{"compound": "Sc₂H₂ClBr₃", "space_group": "P3m1", "method": "sX-LDA", "theoretical band gap [eV]": 3.55}
{"compound": "YGe₃", "space_group": "I4/mmm", "method": "HSE06 hybrid DFT", "density of states within about 0.4 eV of the Fermi level [states/eV per atom]": 0.368}
{"compound": "AgMgInTe3", "space_group": "Cm", "method": "HSE06 hybrid DFT", "theoretical smallest direct gap [eV]": 1.211}
{"compound": "WRu₃", "space_group": "Imm2", "system": "-4.5% [001] uniaxial strain, lateral dimensions fixed", "method": "r2SCAN meta-GGA", "mean distance to the nearest neighbour [Å]": 2.642, "shortest distance from Ru to its first shell of neighbours [Å]": 2.639, "longest distance from Ru to its first shell of neighbours [Å]": 2.747}